Computed values

Crystal; Space group; experiment; Functional; Remark; Result
FeCsF5; No. 71; -; HSE06; -; "band gap narrowing due to parallel spin alignment (HSE06) 0.69 eV; FM-state bandgap (HSE06) 2.56 eV"
NiLa3As5; No. 193; -; r2SCAN; -; heat of formation -1.1 eV atom⁻¹
ZnMnO3; R-3; -; PBE; -; magnetization M 0.0 μB per atom
ScZrNi2; Amm2; -; r2SCAN; -; "shear elastic modulus 35 GPa; elastic modulus 96 GPa"
RbMn2PTe; I4mm; -; a study of an altermagnet's splitting in HSE06 (with r²SCAN's k-mesh correction); -; average altermagnetic spin splitting (HSE06) 0.349 eV
CoTe6Br3; No. 167; -; PBE; -; volume 35 Å3/atom
ordered Hg0.8Cd0.2O; No. 5; -; r²SCAN+rVV10, from the elastic constants; -; "polycrystalline P-wave velocity V_P 2.80 km s⁻¹; polycrystalline shear wave velocity v_s 1.36 km s⁻¹; Debye temperature θ_D calculated from elastic constants 180 K"
Fe3O4; No. 51; "Fe3O4 (Fd-3m): ordered moment 3.6 μB (single crystal, for Fe, 298 K, B (octahedral) site, possibly 1.2% Ti, room temperature uncertain); Fe3O4 (magnetite, Fd-3m): saturation magnetisation 0.603 T (298 K)"; r2SCAN; -; "highest magnetic moment on any atom 3.68 μB; spontaneous magnetization 0.64 T; spin polarization ratio at the Fermi energy (absolute value) 30 %; magnetic energy difference ΔE = E_other − E_FM (lowest-energy other order) -217 meV per magnetic atom"
Gd4CBi2; I4/mmm; -; r2SCAN; -; magnetization M 4.3 μB per atom
ordered MnSe0.5S0.5; No. 166; -; a test of r²SCAN+rVV10's magnetic order (no splitting calculated); -; average altermagnetic spin splitting (HSE06) 0.000 eV
Rh5Mg2H13; No. 123; -; r2SCAN; -; "density 5.41 g/cm^3; atomization energy per atom 3.16 eV atom⁻¹; density of states at the Fermi level 0.14 per eV per atom"
Sc3GeO; Pm-3m; -; PBE; -; "density 4.52 g/cm^3; formation energy with respect to competing phases 130 meV atom⁻¹; atomization energy per atom 5.35 eV atom⁻¹; density of states at the Fermi level 0.99 per eV per atom"
Bi2IrLu4; No. 140; -; r2SCAN; the magnetic order is undecided; magnetization M 0.1 μB per atom
Al4Ni4La8I3; No. 187; -; PBE; -; volume 31 Å3/atom
Ir6HfScB2; No. 123; -; r2SCAN; -; "density 16.50 g/cm^3; formation energy with respect to competing phases 135 meV atom⁻¹; atomization energy per atom 7.24 eV atom⁻¹; density of states at the Fermi level 0.41 per eV per atom"
Ta4Li4S11; No. 12; -; r2SCAN; -; heat of formation -1.2 eV atom⁻¹
Sr9P5N12; No. 2; -; HSE06; -; "calculated direct band gap 2.36 eV; density 4.53 g/cm^3; formation energy with respect to competing phases 29 meV atom⁻¹"
Fe2LuCP; No. 63; -; r2SCAN; -; volume 12 Å3/atom
LaN; No. 194; LaN (NaCl type, Fm-3m): formation enthalpy -72 kcal/mol; PBE; -; heat of formation -1.2 eV atom⁻¹
Ba3Si2O7; No. 5; -; HSE06; -; calculated band gap E_g 6.2 eV
LiLaCdAs2; P-3m1; -; r2SCAN; -; volume 24 Å3/atom
Na2Ge; No. 129; -; PBE; -; "highest magnetic moment on any atom 0.17 μB; spontaneous magnetization 0.05 T; spin polarization ratio at the Fermi energy (absolute value) 32 %; magnetic energy difference ΔE = E_other − E_FM (lowest-energy other order) 4 meV per magnetic atom"
GaSi2P; Pmm2; -; r2SCAN; -; volume 20 Å3/atom
VF2; No. 136; -; PBE; -; "highest magnetic moment on any atom 2.22 μB; spontaneous magnetization 0.00 T; magnetic energy difference ΔE = E_other − E_FM (lowest-energy other order) -23.4 meV per magnetic atom"